{"formula": "monoclinic InGaZnO4", "sg": "#10", "case": "nearest-neighbor Sn(Ga)–V(Zn) pair, Ga and Zn ordered in rows, charge 0, spin 1/2, about C1 symmetry, nucleus: Zn with 4 O at 1.96 to 2.01 Å, 4.4 Å from the atom with the most spin", "xc": "DD-PBE0 on HSE06 geometries", "remark": "this charge is never the stable one", "⁶⁷Zn electric quadrupole coupling e²qQ/h [MHz]": 6.07, "local spin population from Voronoi analysis [electrons]": 0.002}
{"formula": "zincite (ZnO)", "case": "nearest-neighbor Mg(Zn)–V(Zn) pair, charge +1, spin 3/2, about Cs symmetry, nucleus: Zn with 4 O at 1.94 to 2.00 Å, 2.0 Å from the atom with the most spin, mean of 2 alike, the lower in isotropic coupling's size of 2 such", "xc": "PBEsol on HSE06 geometries", "⁶⁷Zn electric quadrupole coupling e²qQ/h [MHz]": 10.7, "local spin population from Voronoi analysis [electrons]": 0.018}